Simulation summary

stibnite Sb2S3 (Pnma), Pt on Sb's site, on the 4c site with 5 S neighbours at a mean 2.70 Å
functional: DD-RSH-CAM
remark: this charge state isn't settled
shortest Pt–S bond length, q = -1: 2.36 angstrom
off-center displacement of Pt (charge state -1): 0.19 angstrom
shortest Pt–S bond length, q = -3: 2.25 angstrom
off-center displacement of Pt (charge state -3): 1.41 angstrom